DFT results

compound, space group, system, theory, remark, result, measured
C15 TiCo₂, Fd3̄m, "substitutional Mn on the Ti site, 1-in-8 replacement", PBEsol, -, spin polarization around the Fermi energy -11.93 %; M_tot per cell 6.013 μ_B; maximum site-projected spin moment 3.056 μ_B, -
L12 Ni3Fe, Pm-3m, "(111) surface, 8.1 Å film", r2SCAN, doubtful, spin polarization around the Fermi energy -57.55 %, -
NdNi₂Si₂(100), I4/mmm, 4.0 Å thick layer, PBEsol, -, spin polarization around the Fermi energy 50.06 %; maximum site-projected spin moment 3.120 μ_B, -
BaCoO₂, P3₁21, -, LDA, -, spin polarization around the Fermi energy -60.75 %; maximum site-projected spin moment 2.124 μ_B, -
L21 TiFe₂Sn, -, "substitutional Co on the Fe site, Co doping level: 12.5%", PBE, "doubtful: the average over energy may be far from the value at the Fermi level itself, and can even change the other way", spin polarization around the Fermi energy 14.46 %, -
inverse Heusler Mn₂CoSi, F4̄3m, -, PBE, "doubtful: the average over energy may be far from the value at the Fermi level itself, and can even change the other way", spin polarization around the Fermi energy 76.63 %, -
Mo₂Fe(001), Fmmm, 6.4 Å thick layer, PBE, -, spin polarization around the Fermi energy -3.98 %, -
CoAl, P2₁3, "neutral Al-on-Co antisite, 32-atom simulation cell", r2SCAN, -, spin polarization around the Fermi energy -36.38 %; M_tot per cell 10.34 μ_B; maximum site-projected spin moment 1.020 μ_B, -
Mn₂NiAu(110), P4/mmm, 4.2 Å thick layer, LDA, doubtful, spin polarization around the Fermi energy -15.91 %, -
C15 HfZn2, Fd-3m, "Ti substituting for Hf, 1 in 8", PBEsol, -, spin polarization around the Fermi energy -5.25 %, -
CoPt₂Cu(110), Pmmm, 4.3 Å thick layer, revPBE, doubtful, spin polarization around the Fermi energy -45.16 %, -
ReW₃S₆Se₂, P3m1, -, LAK, -, spin polarization around the Fermi energy 83.37 %; maximum site-projected spin moment 1.067 μ_B, -
VFeCoGe, F4̄3m, -, WC, "doubtful: the average over energy may be far from the value at the Fermi level itself, and can even change the other way", spin polarization around the Fermi energy 55.94 %, -
IrCo, P63/mmc, "(10-10) surface, 4.6 Å film", PBE, not the ground state, spin polarization around the Fermi energy -23.25 %; maximum site-projected spin moment 1.806 μ_B, -
NiO, Fm-3m, -, PBE, not the ground state, spin polarization around the Fermi energy -12.11 %; maximum site-projected spin moment 1.450 μ_B, "ordered moment = 2 μB (for Ni, bulk)"
CoAgAl₂(110), P4/mmm, 6.1 Å thick layer, PBEsol, doubtful, spin polarization around the Fermi energy -20.78 %, -
NiFe(112̄0), P6̄m2, 7.4 Å thick layer, PBEsol, doubtful, spin polarization around the Fermi energy -68.34 %, -
VNiSi, F-43m, "neutral V interstitial, 24-atom cell", PBE, -, spin polarization around the Fermi energy 41.24 %; M_tot per cell 5.792 μ_B; maximum site-projected spin moment 0.925 μ_B, -
Ti₃ZrCrN₅, Cm, -, WC, -, spin polarization around the Fermi energy 4.90 %; maximum site-projected spin moment 1.822 μ_B, -
rhombohedral BiFeO3, R3c, -, PBE, not the ground state, spin polarization around the Fermi energy -51.70 %; maximum site-projected spin moment 3.236 μ_B, "ordered moment = 3.75 μB (R3c, for Fe)"
β-TiCl₃, -, -, PBE+D3(BJ), "doubtful: the k-mesh, or the interpolation on it, may be too coarse", spin polarization around the Fermi energy 37.87 %; maximum site-projected spin moment 0.138 μ_B, -
V₆AlSb, Pm3̄, "neutral Al vacancy, 32-atom simulation cell", vdW-DF, doubtful, spin polarization around the Fermi energy -4.45 %, -
Mg₃NiO₄, Pm3̄m, -, PBE, not the ground state; doubtful, spin polarization around the Fermi energy -22.79 %, -
FeCl₂(100), P4₂/mnm, 5.9 Å thick layer, PBE, not the ground state, spin polarization around the Fermi energy -100 %; maximum site-projected spin moment 3.417 μ_B, -